Calculated properties

formula; case; theory; remark; result
amorphous SiO2 surface with an OH density of 4.1 nm⁻²; "reaction O-H* + (O)2Si(SiCl3)Cl* → (O)3Si(SiCl3)* + HCl (later ligand exchange; following O-H* + Si2Cl6 → O-Si(SiCl3)Cl2* + HCl and then O-H* + O-Si(SiCl3)Cl2* → (O)2Si(SiCl3)Cl* + HCl; the grafted Si is bonded to two O of the surface; SiCl3 = trichlorosilyl), 1.45 nm² supercell"; RPBE//r2SCAN+rVV10; "r2SCAN+rVV10 missed its lab check on barriers; may be largely strain; one patch of a glass that a learned potential made"; "energy barrier 2.72 eV; Eb,rev referenced to the adsorbed products 0.93 eV"
dimer-reconstructed Si(100)-(2×1) surface with each dimer atom capped by one Br; etch step (*Si)2(*SiBr)SiBr + HBr(g) → (*Si)(*SiBr)SiBr2 + *SiH (HBr breaking the Si-Si back bond), 1.18 nm² supercell; ωB97M-V//r2SCAN+rVV10; "r2SCAN+rVV10 missed its lab check on barriers; a higher saddle may lie on the way; other bonds change too"; "reaction barrier with respect to the adsorbed reactant 2.21 eV; transition-state energy relative to the separated reactants 2.01 eV; effective barrier, defined as the largest rise from any state to a later state 2.21 eV"